First-principles data

* Σ7 (21-30)[0001] symmetric tilt grain boundary in hcp Ti: PBEsol + Landauer transport (remark: the same calculation in r2SCAN missed its lab check; a lower structure may exist; may depend on the cell's size; its magnetic state is unsure) specific resistance of the spin-up channel 4.80 fΩ m², spin-down RA product 4.81 fΩ m²
* amorphous InGaZnO4, Ga atom (bonded to 5 O at 1.86 to 2.00 Å), defect-free, quenched sample 7: LAK on r2SCAN geometries (remark: such values missed their lab check; a learned potential made the glass) nuclear quadrupole coupling constant C_Q of ⁷¹Ga 14.5 MHz
* CHCHCCCH adsorbed on Co/Si-terminated CoSi(100): rev-vdW-DF2 net charge of the adsorbed species by Bader analysis -2.36 e, adsorption-induced work function change at a coverage of one adsorbate per 1.17 nm² -0.31 eV, harmonic ν_max of the adsorbate 3051 cm⁻¹
* amorphous In-Ga-Zn-O (In:Ga:Zn = 10:1:1), O atom (bonded to 2 In and 1 Ga; 3.70 Å from the defect) at an O vacancy (charge 0; the missing O was bonded to 3 In; nearest metals In at 1.9 Å, In at 2.0 Å, In at 2.3 Å, In at 3.5 Å and In at 3.8 Å): HSE06 on r2SCAN geometries (remark: such values missed their lab check; a learned potential made the glass; it may ionize in a larger cell) oxygen-17 quadrupolar coupling C_Q 5.66 MHz
* the gas-phase reaction TiCl3(NHiPr) → TiCl3(NH2) + propene: transition-state theory on CCSD(T)//PBE0-D3(BJ) (remark: not checked against measurements) log10 k_uni (s⁻¹) in the high-pressure limit at 200 °C -16.3, log10 k_uni (s⁻¹) in the high-pressure limit at 300 °C -10.9, log10 k_uni (s⁻¹) in the high-pressure limit at 400 °C -7.1
* La3Ni3Zn (space group Cmcm), r2SCAN structure, axes a < b < c: r2SCAN with spin–orbit coupling average Fermi velocity 3.00 ×10⁵ m/s
* iPrOH adsorbed on Ge(100)-(2×1), with one H on each dimer atom, coverage 0.78 per nm², intact: RPBE-D3//r2SCAN+rVV10 (remark: not checked against measurements) adsorption energy (negative if bound) -0.31 eV
* one Cd atom on a free-standing graphene membrane with an O-substituted one-ring nanopore (6 C atoms missing, 6 rim atoms replaced by O): r2SCAN+rVV10 (remark: this method missed its lab check) E_ads at the most favorable site, referenced to the isolated atom, positive for binding 0.21 eV, transition-state energy for penetration relative to the free atom 0.42 eV, adsorption energy at the most stable site relative to bulk Cd, negative if more stable than the bulk 1.12 eV, energy change on moving one Cd atom from the bulk to the transition state for crossing the sheet 1.75 eV, energy of the lowest-energy site referenced to the adatom on the pristine sheet -0.03 eV, transition-state energy for passing through the sheet, relative to an adatom on the pristine sheet 0.59 eV
* CsCl-type LuPd (space group Pm-3m, cubic), r2SCAN structure: r2SCAN ρ₀λ figure of merit in the constant-mean-free-path approximation 8.42 ×10⁻¹⁶ Ω m²
* CH3C(C)OH(a) → CH2C(C)OH(a) + H(a) on the Ir(211) facet: optB88-vdW//rev-vdW-DF2 (remark: not checked against measurements) reaction energy for separately adsorbed reactants and products -0.21 eV
* gas-phase ion-pair formation e⁻ + iPrOH → (CH3)2COH⁺ + H⁻ + e⁻, parent molecule: isopropanol: r2SCAN-D4//ωB97X-D3(BJ) (remark: not checked against measurements) 0 K thermochemical threshold energy 9.23 eV
* Si2N• center near the Si2N2O/Si(001) interface, 4.7 Å into the amorphous Si2N2O from interface 2, total charge 0, reaction: N-H + H′2 → N-H′ + HH′: r2SCAN+rVV10 (remark: one path at one site in one model; not checked against measurements) barrier for the forward reaction 2.71 eV, activation energy for the reverse reaction, Ea,r 2.71 eV, total-energy change from initial to final state 0.00 eV